{"compound": "HfTiZr2O8", "space_group": "C222, no. 21", "method": "MACE-MPA-0+D3(BJ) (machine-learned potential)", "bulk modulus K [GPa]": 166}
{"compound": "Zr2GeSi3N8", "space_group": "R3m", "method": "DFT-PBEsol", "bulk modulus K [GPa]": 211}
{"compound": "TiTaNbC3", "space_group": "Imm2", "method": "MACE-MPA-0 (machine-learned potential)", "bulk modulus K [GPa]": 322}
{"compound": "RuPd2Bi3", "space_group": "R-3c, no. 167", "method": "PET-OMat-S (machine-learned potential)", "bulk modulus K [GPa]": 92}
{"compound": "InGaAl8P10", "space_group": "Pm, no. 6", "method": "PET-OMat-S (machine-learned potential)", "bulk modulus K [GPa]": 79}
{"compound": "ordered Si1.5Ge0.5C", "space_group": "Cc, no. 9", "method": "DFT-PBEsol", "bulk modulus K [GPa]": 152}
{"compound": "AlGa2B3N3P3", "space_group": "P31m", "method": "DFT-PBE", "bulk modulus K [GPa]": 158}
{"compound": "HfTiSn2O8", "space_group": "Imm2, no. 44", "method": "MACE-MPA-0+D3(BJ) (machine-learned potential)", "bulk modulus K [GPa]": 196}
{"compound": "MgMn2Ir", "space_group": "Ama2, no. 40", "method": "MACE-MPA-0 (machine-learned potential)", "remark": "not the ground state", "bulk modulus K [GPa]": 100}
{"compound": "rock salt lutetium monoselenide", "method": "DFT-PBE", "bulk modulus K [GPa]": 83}
{"compound": "HfTiN2", "space_group": "C2/m", "method": "PET-OMAD-S (machine-learned potential)", "bulk modulus K [GPa]": 264}
{"compound": "Nb3MoN4", "space_group": "Pmm2, no. 25", "method": "MACE-MPA-0 (machine-learned potential)", "bulk modulus K [GPa]": 401}
{"compound": "rock salt zirconium monocarbide", "space_group": "Fm-3m, no. 225", "method": "WC", "bulk modulus K [GPa]": 235, "experimental value": "bulk modulus = 223 GPa (cubic, 293 K, polycrystal average from single-crystal data)"}
{"compound": "SnGeSi4O12", "space_group": "C2", "method": "rigid-ion Morse (force field)", "bulk modulus K [GPa]": 26}
{"compound": "LiNbO3-type lithium tantalate", "method": "DFT-PBE", "bulk modulus K [GPa]": 123, "experimental value": "bulk modulus = 125.9 GPa (single crystal, 298 K, constant E, Reuss value from measured single-crystal elastic constants)"}
{"compound": "Cd2HgSeTe2", "space_group": "P3m1, no. 156", "method": "PET-MAD-S 1.6 (machine-learned potential)", "bulk modulus K [GPa]": 41}
{"compound": "GeSSe", "space_group": "P3m1, no. 156", "method": "PBE+D3(BJ)", "bulk modulus K [GPa]": 40}
{"compound": "AgTe3", "space_group": "Im-3m, no. 229", "method": "revPBE+D3(BJ)", "bulk modulus K [GPa]": 63}
{"compound": "Cs4Pb4BrCl11", "space_group": "Pm, no. 6", "method": "PET-OMAD-S+D3(BJ) (machine-learned potential)", "bulk modulus K [GPa]": 21}
{"compound": "Y3InP4", "space_group": "Pm-3m", "method": "SevenNet-0 (machine-learned potential)", "bulk modulus K [GPa]": 89}
{"compound": "Ti3NiSi4", "space_group": "Pmc21, no. 26", "method": "PET-OMat-S (machine-learned potential)", "bulk modulus K [GPa]": 144}
{"compound": "Ca2CdGe", "space_group": "Fmmm, no. 69", "method": "PET-OMAD-S (machine-learned potential)", "bulk modulus K [GPa]": 42}
{"compound": "ordered Ta0.25Nb0.75C", "space_group": "Pm-3m, no. 221", "method": "DFT-r2SCAN", "bulk modulus K [GPa]": 319}
{"compound": "Na4Zn3HgAs4", "space_group": "I-42m, no. 121", "method": "DFT-PBEsol", "bulk modulus K [GPa]": 41}